DFT results

When MoRh [R-3m] (-1% biaxial strain in the (0001) plane) is calculated with r²SCAN, the density of states within about 0.2 eV of the Fermi level is 0.856 states/eV per atom and the mean Fermi velocity is 6.333 10⁵ m/s.

We ran r²SCAN on Pt₄GeSi₃ [Pm] (uniaxially strained by -1.5% along [010]) and found that its density of states within about 0.2 eV of the Fermi level is 0.219 states/eV per atom.

When perovskite RbMnF3 [Pm-3m] is calculated with RPBE, the calculated band gap is 3.10 eV.

We ran GGA-PBEsol on Tl₂BiSbSe₄ [C2/m] (+2% biaxial strain parallel to (010)) and found that its energy relative to the unstrained cell is 5.356 meV/atom and its mean in-plane stress, positive in tension is 1.505 GPa.

When Mg₂SnSiO₆ [R3] is calculated with r2SCAN+rVV10, the mean electron mass is 0.40 m_e.

We ran AM05 on CsPbIBr₂ [P4/mmm] and found that its volume is 45.1 Å³/atom.

When a free-standing 2D crystal of AsP (under an in-plane biaxial strain of +0.75%) is calculated with GGA-PBEsol, the ionization energy is 4.63 eV.

When TlGaSSe [P3̄m1] is calculated with PET-MAD-S 1.6 (machine-learned potential) (remark: doubtful: it includes the strain energy of another functional's geometry), the energy of formation is -0.43 eV/atom.

We ran HSE06@PBE on Mg2Zn4S5Se [P3m1] and found that its calculated band gap is 2.76 eV.

When InGa₃Al₂N₆ [Cm] (-3% biaxial strain parallel to (001)) is calculated with LDA, the mean electron mass is 0.23 m_e.

When GeSe₂ [I4̄2d] (under uniaxial strain of +4.5% in the [001] direction, other dimensions fixed) is calculated with GGA-PBEsol, the lowest optical phonon at the zone centre (negative if imaginary) is 37.43 cm⁻¹.

We ran MACE-MPA-0 (machine-learned potential) on MnCu₅ [P2/m] (uniaxially strained by +0.75% along [001]) and found that its energy relative to the unstrained cell is 0.424 meV/atom and its uniaxial stress, positive in tension is 1.456 GPa.

When AlBP₂ [P3m1] (+2% biaxial strain parallel to (0001)) is calculated with r²SCAN, the lattice constant a is 3.578 Å, the lattice constant c is 17.84 Å, the density is 2.512 g/cm³, the mean distance to the nearest neighbour is 2.113 Å, the shortest distance from B to its first shell of neighbours is 1.984 Å and the longest distance from B to its first shell of neighbours is 2.163 Å.

We ran HSE on Ba₂ScNbO₆ [P4/mmm] (uniaxially strained by +3% along [110]) and found that its calculated band gap is 1.65 eV.

When IrSi2 [Fm-3m] (-2.4% uniaxial strain along [001]) is calculated with rSCAN, the density of states within about 0.2 eV of the Fermi level is 0.320 states/eV per atom and the mean Fermi velocity is 8.570 10⁵ m/s.

We ran BLYP on VNbS₄ [Pmma] (remark: doubtful: it includes the strain energy of another functional's geometry) and found that its energy of formation is -0.74 eV/atom.